When the gas-phase ion-pair formation e⁻ + SbH2(SMe) → SbH(SMe)⁺ + H⁻ + e⁻ is calculated with B2GP-PLYP-D3(BJ)//ωB97X-D3(BJ) (remark: not checked against measurements), the 0 K thermochemical limit for the reaction is 9.41 eV.
We ran optB88-vdW//rev-vdW-DF2 on SiH₃SiHSiH₃* on mixed Ru/Si-terminated RuSi(110) (CsCl structure) (remark: the same calculation in rev-vdW-DF2 missed its lab check; a bond is so stretched that an adsorbate may be little more than its pieces; some starts fell apart, so it may be short-lived) and found that its E_f (vs. SiH₄(g), H₂(g)) is -2.60 eV.
When the reaction Zr(CH3)* + 3 F* → Zr vacancy + ZrF3(CH3)(g) at a top Zr atom (originally bonded to already come out onto the surface, 6.4 Å from its site, and has 6 F) on fluorinated m-ZrO₂(-111) with 18.0 F/nm² (rebuilt surface, 1.33 nm² simulation cell) is calculated with r2SCAN+rVV10 (remark: not checked against measurements; includes a rearrangement of the surface; the surface has many rebuilt forms, and lower ones may exist; the surface is metastable, as it has a lower form), the etch product desorption energy is 2.56 eV.
When the surface reaction AlH₂F_ads → AlHF_ads + H_ads on RhAl(110), Al/Rh termination is calculated with r2SCAN+rVV10//rev-vdW-DF2 (remark: this method puts whole depositions too far uphill; a bond is so stretched that an adsorbate may be little more than its pieces), the reaction energy with each species adsorbed separately is -0.14 eV.
We ran HSE06 on r2SCAN+rVV10 geometries on antimony-doped GaN, rocksalt phase, doping level 8.33% of cation sites (cell and ions relaxed to zero stress, single Ga₄₄Sb₄N₄₈ SQS cell) (remark: this method missed its lab check; a structure has almost no gap, so the k-mesh may be too coarse) and found that its calculated energy band gap (counting any defect levels) is 0.36 eV.
We ran r2SCAN+rVV10 on rescaled rev-vdW-DF2 geometries on one W-for-Si substitution 0.5 Å deep in tetragonal WSi₂(112) with Si termination (remark: the same calculation in rev-vdW-DF2 missed its lab check on pure metals) and found that its reaction energy ΔE for host + W(s) → W-substituted host + Si(s) is 2.21 eV and its segregation energy E_seg with respect to the same type of site at a depth of 4.4 Å (negative if this site is favoured) is -0.32 eV.
When F(O) in monoclinic HfO₂ (space group No. 14) (on O bonded to 3 Hf at 2.08 Å on average, magnetization 1 μB per cell at charge 0 and 0 μB per cell at charge -1) is calculated with HISS (remark: this method missed its lab check), the charge-state transition level (1−/0) referenced to the VBM is 6.44 eV and the charge-state transition level (1−/0) under the CBM is 0.14 eV.
We ran transition-state theory on ωB97M-V//r2SCAN+rVV10 on MoO2Cl2 adsorbed on a full inhibitor layer of isopropanol (bound by iPrOH + OH* → C3H7O* + H2O; 3.6 per nm²) on amorphous Al₂O₃ with 7.2×10¹⁴ OH/cm² (surface cell area 1.11 nm², p = 10 Pa) (remark: not checked against measurements; one patch of a glass that a learned potential made; the slab has a lower form; with estimated vibrations) and found that its lg θeq for molecular adsorption at 400 °C, with no reactions considered is -9.5.
We ran r2SCAN-D4//ωB97X-D3(BJ) on gaseous SnCl2(NEtMe) (name: dichloro(ethylmethylamido)tin) (remark: not checked against measurements) and found that its vertical IE is 8.59 eV, its vertical electron affinity is 2.30 eV, its electron affinity (adiabatic) is 2.87 eV and its vertical detachment energy (VDE) of the anion is 3.44 eV.
When the Br adatom defect in free-standing monolayer WS₂ (2H phase) is calculated with dielectric-dependent range-separated hybrid r2SCAN, the ground-state charge for electron chemical potential at midgap is 0.00 e, the stable charge state, max. is 1 e and the lowest stable charge state is -1 e.
We ran ωB97X-D3(BJ) on the gas-phase reaction MoOF4 + SiCl(OSiH3)3 → MoOClF3 + SiF(OSiH3)3 (second reactant: a molecular model of a chloride; surface modeled: silica) and found that its ΔS of reaction at 1 bar and 298 K is -6.8 J/(mol K) and its ZPE correction to ΔH_rxn is 1.5 kJ/mol.
We ran PBEsol (partly with r2SCAN force constants) + T-matrix and Boltzmann transport on S on C's site in 4H-SiC (space group P63mc) (4H polytype, hexagonal (h) C site, charge +2, no free-carrier scattering, 1e20 defects/cm³, averaged over directions) (remark: the same calculation in r2SCAN missed its lab check on dopants that give free carriers; the defect's scattering is probably a little low) and found that its phonon thermal conductivity kph at 300 K for a Casimir length of 20 nm is 25.5 W/(m·K), its phonon thermal conductivity kph at 300 K for a Casimir length of 100 nm is 58.8 W/(m·K) and its phonon thermal conductivity kph at 300 K for a Casimir length of 1000 nm is 130 W/(m·K).